Simulation summary

transition-state theory on ωB97M-V//r²SCAN+rVV10 gives the reaction O-H* + Hf(MeCp)2Me(OMe) → O-Hf(MeCp)2(OMe)* + CH4 (Hf(MeCp)2Me(OMe) = methoxo(methyl)bis(methylcyclopentadienyl)hafnium) at a full inhibitor layer of (dimethylamino)trimethylsilane (bound by SiMe3(NMe2) + H* → SiC3H9* + C2H7N; 2.8 per nm²), less one molecule per cell, on amorphous SiO2 with 4.1 OH/nm² (A = 1.45 nm², P = 10 Pa) (remark: not checked against measurements; one patch of a glass that a learned potential made; the slab has a lower form; with estimated vibrations) a log10 of the net turnover frequency in s⁻¹ at 150 °C, neglecting competing reactions of -6.8, a log10 of the net turnover frequency in s⁻¹ at 250 °C, neglecting competing reactions of -6.2 and a log10 of the net turnover frequency in s⁻¹ at 350 °C, neglecting competing reactions of -5.8. ωB97M-V/SMD//B3LYP-D4 predicts that the reaction of Si(OSiH3)2(OH)–OH (model compound for SiO2) with HF and the H3O⁺ ion that cleaves the Si–O linkage in water (1 M pre-complexed etchant, +3 explicit H2O, associative route) (remark: this method missed its lab check) has an E_el(INT3, adduct) − E_el(separated reactants) of -30.5 kJ/mol, a ΔE_el(TS4, H transfer) vs. separated reactants of -28.3 kJ/mol, a relative electronic energy of intermediate 4 (adduct, separated reactants = 0) of -61.0 kJ/mol, a ΔE_elec(separated reactants → TS5, Si–O bond breaking) of -48.4 kJ/mol and an electronic energy of the product complex relative to the isolated reactants of -69.3 kJ/mol. detailed balance with unit sticking on r²SCAN+rVV10//rev-vdW-DF2 predicts that adsorbed HN(CH3)2 on Al/Ir-terminated IrAl(110) (remark: the same calculation in rev-vdW-DF2 missed its lab check on binding energies) has a base-10 logarithm of the desorption rate constant in s⁻¹ at 200 °C of 4.1, a base-10 logarithm of the desorption rate constant in s⁻¹ at 300 °C of 6.2 and a base-10 logarithm of the desorption rate constant in s⁻¹ at 400 °C of 7.7. CCSD(T)//ωB97X-D3(BJ) predicts that the gas-phase dissociative ionization e⁻ + SiMe3(SMe) → SiMe3⁺ + SMe + 2 e⁻ (remark: not checked against measurements) has a thermochemical reaction threshold ΔE(0 K) of 10.13 eV.